Task: estimate the DFT (PBEsol) result for the (001) surface of Pt2Mo-type VNi2 [Immm] (7.5 Å film).
Answer: mean nearest-neighbor separation 2.464 Å, slab thickness between the outermost nuclei 6.165 Å and minimum interatomic distance 2.454 Å

Q: What does DFT (PBEsol) give for the (001) surface plane of Ga$_2$PAs [No. 12] (6.7 Å film)?
A: The mean nearest-neighbor separation is 2.342 Å, the slab thickness between the outermost nuclei is 5.221 Å and the minimum interatomic distance is 2.314 Å.

Q: What does PBE+D3(BJ) give for a sheet of PdNb$_2$S$_3$Se$_3$ [No. 8] (2 layers)?
A: The mean nearest-neighbor separation is 2.460 Å, the distance between the outermost atomic planes is 9.736 Å and the avg. interlayer spacing is 5.936 Å.

Task: estimate the DFT-LDA result for the (010) surface of HfTiSi2 [P21/m] (7.3 Å film).
Answer: mean nearest-neighbor separation 2.468 Å, slab thickness between the outermost nuclei 5.682 Å and minimum interatomic distance 2.350 Å

Q: What does r2SCAN meta-GGA give for the (11-20) surface of CSi3 [P3m1] (8.5 Å film)?
A: The mean nearest-neighbor separation is 1.977 Å, the slab thickness between the outermost nuclei is 8.332 Å and the minimum interatomic distance is 1.772 Å.

Q: What does PBE+D3(BJ) give for a sheet of MoSeTe [No. 156] (4 layers)?
A: The mean nearest-neighbor separation is 2.594 Å, the distance between the outermost atomic planes is 23.15 Å and the avg. interlayer spacing is 6.524 Å.

Task: estimate the DFT-LDA result for the (110) surface of In2Si2O7 [C2/m] (15.4 Å film).
Answer: mean nearest-neighbor separation 1.709 Å, slab thickness between the outermost nuclei 14.55 Å and minimum interatomic distance 1.606 Å

Q: What does DFT (PBE) give for the (001) surface plane of TiO$_2$ [No. 62] (4.5 Å film)?
A: The mean nearest-neighbor separation is 1.869 Å, the slab thickness between the outermost nuclei is 3.216 Å and the minimum interatomic distance is 1.817 Å.